compound  system  theory  remark  result
CH$_3$CCHC(a) → CH$_2$CCHC(a) + H(a) on the Ru(10-15) facet  -  harmonic transition-state theory on optB88-vdW//rev-vdW-DF2  the same calculation in rev-vdW-DF2 missed its lab check on barriers  log10 of the forward rate constant in s⁻¹ (200 °C) 7.6; log10 of the forward rate constant in s⁻¹ (300 °C) 8.5; log10 of the forward rate constant in s⁻¹ (400 °C) 9.1; log10 of the backward rate constant in s⁻¹ (300 °C, per site at unit coverages) 7.4
the reaction Al(CH3)2(Cp)* → Al(CH3)2* + (Cp)* on Al-terminated Al3Ta(110)  -  harmonic transition-state theory on RPBE//rev-vdW-DF2  the barrier may be far too high, as the path may not begin at the reactant's lowest pose  log10 of the forward rate constant in s⁻¹ (200 °C) 10.3; log10 of the forward rate constant in s⁻¹ (300 °C) 10.9; log10 of the forward rate constant in s⁻¹ (400 °C) 11.3; log10 of the backward rate constant in s⁻¹ (300 °C, per site at unit coverages) 7.5; log10 of the reaction probability per collision from the gas (300 °C) -7.4
CH$_2$N(ads) → HCN(ads) + H(ads) on Al-terminated RuAl(100)  -  harmonic transition-state theory on optB88-vdW//rev-vdW-DF2  the same calculation in rev-vdW-DF2 missed its lab check on barriers  log10 of the forward rate constant in s⁻¹ (200 °C) -4.9; log10 of the forward rate constant in s⁻¹ (300 °C) -1.8; log10 of the forward rate constant in s⁻¹ (400 °C) 0.3; log10 of the backward rate constant in s⁻¹ (300 °C, per site at unit coverages) 1.0
SiH$_2$Cl$_2$(a) → SiHCl$_2$(a) + H(a) on the Mo(110) facet  -  harmonic transition-state theory on r2SCAN+rVV10//rev-vdW-DF2  the same calculation in rev-vdW-DF2 missed its lab check on barriers; it probably has a faster way to split; further bonds break past the saddle  log10 of the forward rate constant in s⁻¹ (200 °C) 12.9; log10 of the forward rate constant in s⁻¹ (300 °C) 12.9; log10 of the forward rate constant in s⁻¹ (400 °C) 13.0; log10 of the backward rate constant in s⁻¹ (300 °C, per site at unit coverages) 10.5; log10 of the reaction probability per collision from the gas (300 °C) 0.0
reaction SiF* → F* + Si* on Ru/Si-terminated CsCl-type RuSi(110)  -  harmonic transition-state theory on optB88-vdW//rev-vdW-DF2  the same calculation in rev-vdW-DF2 missed its lab check on barriers  log10 of the forward rate constant in s⁻¹ (200 °C) 2.6; log10 of the forward rate constant in s⁻¹ (300 °C) 4.3; log10 of the forward rate constant in s⁻¹ (400 °C) 5.5; log10 of the backward rate constant in s⁻¹ (300 °C, per site at unit coverages) 11.0
the reaction CH3C(CH2)CH3* → CH3C(CH2)CH2* + H* on Al/Rh-terminated RhAl(110)  -  harmonic transition-state theory on optB88-vdW//rev-vdW-DF2  the same calculation in rev-vdW-DF2 missed its lab check on barriers  log10 of the forward rate constant in s⁻¹ (200 °C) 5.7; log10 of the forward rate constant in s⁻¹ (300 °C) 7.0; log10 of the forward rate constant in s⁻¹ (400 °C) 8.0; log10 of the backward rate constant in s⁻¹ (300 °C, per site at unit coverages) 5.7; log10 of the reaction probability per collision from the gas (300 °C) -2.9
Si$_2$H$_6$* dissociation to SiH$_3$SiH$_2$* + H* on Si/Ir(111) with 7.8 Si atoms/nm²  lateral cell area: 1.03 nm²  harmonic transition-state theory on rev-vdW-DF2  this method missed its lab check on clean surfaces' barriers  log10 of the forward rate constant in s⁻¹ (200 °C) 9.1; log10 of the forward rate constant in s⁻¹ (300 °C) 9.5; log10 of the forward rate constant in s⁻¹ (400 °C) 9.8; log10 of the backward rate constant in s⁻¹ (300 °C, per site at unit coverages) 1.2; log10 of the reaction probability per collision from the gas (300 °C) -2.5
decomposition of surface-bound Al(CH$_3$)$_3$F to surface-bound Al(CH$_3$)$_2$F and CH$_3$ on aluminum-terminated Al$_3$Ti(110)  -  harmonic transition-state theory on RPBE//rev-vdW-DF2  -  log10 of the forward rate constant in s⁻¹ (200 °C) 9.0; log10 of the forward rate constant in s⁻¹ (300 °C) 9.6; log10 of the forward rate constant in s⁻¹ (400 °C) 10.1; log10 of the backward rate constant in s⁻¹ (300 °C, per site at unit coverages) 7.5
cyclo[CH(O)CHCHCHCH]* → C5H5* + O* on the Rh(211) surface  -  harmonic transition-state theory on rev-vdW-DF2  this method missed its lab check on barriers  log10 of the forward rate constant in s⁻¹ (200 °C) 7.4; log10 of the forward rate constant in s⁻¹ (300 °C) 8.4; log10 of the forward rate constant in s⁻¹ (400 °C) 9.1; log10 of the backward rate constant in s⁻¹ (300 °C, per site at unit coverages) -0.5
reaction Al(Me-amd)* → Al* + Me-amd* on Al-terminated θ-CuAl2(001)  Me-amd: N,N'-dimethylacetamidinate  harmonic transition-state theory on rev-vdW-DF2  this method missed its lab check on barriers  log10 of the forward rate constant in s⁻¹ (200 °C) 9.7; log10 of the forward rate constant in s⁻¹ (300 °C) 10.5; log10 of the forward rate constant in s⁻¹ (400 °C) 11.0; log10 of the backward rate constant in s⁻¹ (300 °C, per site at unit coverages) 7.1
SiCl$_3$I(ads) → SiCl$_2$I(ads) + Cl(ads) on Si-terminated NbSi$_2$(10-12)  -  harmonic transition-state theory on rev-vdW-DF2  this method missed its lab check on barriers; further bonds break past the saddle  log10 of the forward rate constant in s⁻¹ (200 °C) 8.0; log10 of the forward rate constant in s⁻¹ (300 °C) 8.9; log10 of the forward rate constant in s⁻¹ (400 °C) 9.5; log10 of the backward rate constant in s⁻¹ (300 °C, per site at unit coverages) -3.4; log10 of the reaction probability per collision from the gas (300 °C) -3.1
CH$_2$CHC* → CHCHC* + H* step on the Si-terminated PtSi(011) slab (axes b < a < c)  -  harmonic transition-state theory on RPBE//rev-vdW-DF2  -  log10 of the forward rate constant in s⁻¹ (200 °C) -2.2; log10 of the forward rate constant in s⁻¹ (300 °C) 0.4; log10 of the forward rate constant in s⁻¹ (400 °C) 2.3; log10 of the backward rate constant in s⁻¹ (300 °C, per site at unit coverages) 4.9
cyclo[CH(SiCl)CHCHCHCH]* → cyclo[CH(Si)CHCHCHCH]* + Cl* on the Si-terminated (111) surface of CoSi$_2$  -  harmonic transition-state theory on optB88-vdW//rev-vdW-DF2  the same calculation in rev-vdW-DF2 missed its lab check on barriers  log10 of the forward rate constant in s⁻¹ (200 °C) 7.3; log10 of the forward rate constant in s⁻¹ (300 °C) 8.7; log10 of the forward rate constant in s⁻¹ (400 °C) 9.6; log10 of the backward rate constant in s⁻¹ (300 °C, per site at unit coverages) 8.8
Cu(111): cyclo[C(O)CH$_2$CH$_2$CHCHCH$_2$CH$_2$CH]* → cyclo[C(O)CH$_2$CHCHCHCH$_2$CH$_2$CH]* + H*  -  harmonic transition-state theory on RPBE//rev-vdW-DF2  -  log10 of the forward rate constant in s⁻¹ (200 °C) -2.0; log10 of the forward rate constant in s⁻¹ (300 °C) 0.5; log10 of the forward rate constant in s⁻¹ (400 °C) 2.3; log10 of the backward rate constant in s⁻¹ (300 °C, per site at unit coverages) 7.1
reaction Ir(Cp)* + H* → Ir* + CpH* on Al/Ir-terminated IrAl(110)  -  harmonic transition-state theory on rev-vdW-DF2  this method missed its lab check on barriers; only an estimate, as no saddle converged  log10 of the forward rate constant in s⁻¹ (200 °C, per site at unit coverages) -18.4; log10 of the forward rate constant in s⁻¹ (300 °C, per site at unit coverages) -13.3; log10 of the forward rate constant in s⁻¹ (400 °C, per site at unit coverages) -9.8; log10 of the backward rate constant in s⁻¹ (300 °C, per site at unit coverages) -2.8
reaction H2* + Cl* → HCl* + H* on Si-terminated TiSi(210) (axes b < c < a)  -  harmonic transition-state theory on RPBE//rev-vdW-DF2  -  log10 of the forward rate constant in s⁻¹ (200 °C, per site at unit coverages) -1.4; log10 of the forward rate constant in s⁻¹ (300 °C, per site at unit coverages) 1.0; log10 of the forward rate constant in s⁻¹ (400 °C, per site at unit coverages) 2.7; log10 of the backward rate constant in s⁻¹ (300 °C, per site at unit coverages) 10.5
reaction Sc(CH3CH(CH2)CH3)Cl2* → Sc(CH3C(CH2)CH3)Cl2* + H* on Al/Sc-terminated Al3Sc(111)  -  harmonic transition-state theory on r2SCAN+rVV10//rev-vdW-DF2  the same calculation in rev-vdW-DF2 missed its lab check on barriers; the barrier may be too low, as DFT didn't follow the whole path  log10 of the forward rate constant in s⁻¹ (200 °C) 8.2; log10 of the forward rate constant in s⁻¹ (300 °C) 9.0; log10 of the forward rate constant in s⁻¹ (400 °C) 9.6; log10 of the backward rate constant in s⁻¹ (300 °C, per site at unit coverages) 6.3
the reaction WO2Cl* → WOCl* + O* on W(110)  -  harmonic transition-state theory on r2SCAN+rVV10//rev-vdW-DF2  the same calculation in rev-vdW-DF2 missed its lab check on barriers  log10 of the forward rate constant in s⁻¹ (200 °C) 11.8; log10 of the forward rate constant in s⁻¹ (300 °C) 12.0; log10 of the forward rate constant in s⁻¹ (400 °C) 12.1; log10 of the backward rate constant in s⁻¹ (300 °C, per site at unit coverages) 4.2
elementary step Ta(NH$_3$)Br* → Ta(NH$_3$)* + Br* on the N-terminated (10-11) surface of ε-phase TaN  -  harmonic transition-state theory on RPBE//rev-vdW-DF2  -  log10 of the forward rate constant in s⁻¹ (200 °C) 9.7; log10 of the forward rate constant in s⁻¹ (300 °C) 10.3; log10 of the forward rate constant in s⁻¹ (400 °C) 10.7; log10 of the backward rate constant in s⁻¹ (300 °C, per site at unit coverages) 11.5
the reaction NiO(Me-amd)* → Ni(Me-amd)* + O* on Ni(111)  Me-amd: N,N'-dimethylacetamidinate  harmonic transition-state theory on RPBE//rev-vdW-DF2  -  log10 of the forward rate constant in s⁻¹ (200 °C) 12.0; log10 of the forward rate constant in s⁻¹ (300 °C) 12.2; log10 of the forward rate constant in s⁻¹ (400 °C) 12.3; log10 of the backward rate constant in s⁻¹ (300 °C, per site at unit coverages) 11.5
the reaction SiI2N(C(CH3)(NCH(CH3)2))(CH(CH3)2)* → iPr-amd* + SiI2* on Ni/Si-terminated NiSi(111)  iPr-amd: N,N'-diisopropylacetamidinate  harmonic transition-state theory on rev-vdW-DF2  this method missed its lab check on barriers; close to its periodic image, so may depend on the cell's size; further bonds break past the saddle  log10 of the forward rate constant in s⁻¹ (200 °C) 4.4; log10 of the forward rate constant in s⁻¹ (300 °C) 5.9; log10 of the forward rate constant in s⁻¹ (400 °C) 7.0
CH$_3$CCH$_2$(ads) → CH$_2$CCH$_2$(ads) + H(ads) on Si-terminated NiSi$_2$(111)  -  harmonic transition-state theory on optB88-vdW//rev-vdW-DF2  the same calculation in rev-vdW-DF2 missed its lab check on barriers  log10 of the forward rate constant in s⁻¹ (200 °C) 2.4; log10 of the forward rate constant in s⁻¹ (300 °C) 4.0; log10 of the forward rate constant in s⁻¹ (400 °C) 5.1; log10 of the backward rate constant in s⁻¹ (300 °C, per site at unit coverages) 5.3
dissociation of adsorbed NiCl$_2$ into adsorbed NiCl and Cl on the Al/Ni-terminated NiAl(110) surface  -  harmonic transition-state theory on optB88-vdW//rev-vdW-DF2  the same calculation in rev-vdW-DF2 missed its lab check on barriers  log10 of the forward rate constant in s⁻¹ (200 °C) 9.8; log10 of the forward rate constant in s⁻¹ (300 °C) 10.2; log10 of the forward rate constant in s⁻¹ (400 °C) 10.5; log10 of the backward rate constant in s⁻¹ (300 °C, per site at unit coverages) 11.5; log10 of the reaction probability per collision from the gas (300 °C) 0.0
surface reaction Al(CH$_3$)Cl* → Al(CH$_3$)* + Cl* on the Al-terminated γ-TiAl(110) surface  -  harmonic transition-state theory on r2SCAN+rVV10//rev-vdW-DF2  the same calculation in rev-vdW-DF2 missed its lab check on barriers; the slab's lower magnetic state isn't used  log10 of the forward rate constant in s⁻¹ (200 °C) 10.7; log10 of the forward rate constant in s⁻¹ (300 °C) 11.0; log10 of the forward rate constant in s⁻¹ (400 °C) 11.3; log10 of the backward rate constant in s⁻¹ (300 °C, per site at unit coverages) 11.9